Calculated properties

Task: estimate the r2SCAN+rVV10 with HSE06 band edges result for substitutional Al on the Sn site (Al_Sn) in MgZnSn2As4 [I-4] (2d site at (0, 0.5, 0.75)).
Answer: (0/-1) defect level above the top of the valence band 0.02 eV and (0/-1) defect level below the bottom of the conduction band 0.95 eV

Task: estimate the DD-RSH-CAM result for an interstitial H atom (H_i) in SrAu2S2 [I41/amd].
Answer: (+1/-1) defect level above the top of the valence band 2.00 eV and (+1/-1) defect level below the bottom of the conduction band 0.95 eV

Q: What does hybrid DFT (HSE06) give for substitutional Te on the Sb site (Te_Sb) in ordered Sb2Se0.75S2.25 [P-1] (site multiplicity 2, Wyckoff letter i, coordinates 0.05, 0.47, 0.35)?
A: The (+1/-1) defect level above the top of the valence band is 0.99 eV and the (+1/-1) defect level below the bottom of the conduction band is 0.69 eV.

Task: estimate the r2SCAN with HSE06 band edges result for substitutional Si on the Ga site (Si_Ga) in ordered In0.75Ga0.25N [Cm] (remark: further charges may be stable; Its formation energy is below zero at every Fermi level, so either the crystal takes up this defect in bulk, or a competing phase that would limit it isn't listed).
Answer: (+1/0) defect level above the top of the valence band 1.00 eV and (+1/0) defect level below the bottom of the conduction band 0.01 eV